Calculated properties

(100) KTlS surface in P21/m, no. 11, film thickness 5.6 Å by r2SCAN+SOC -> specific surface energy 0.2 J/m²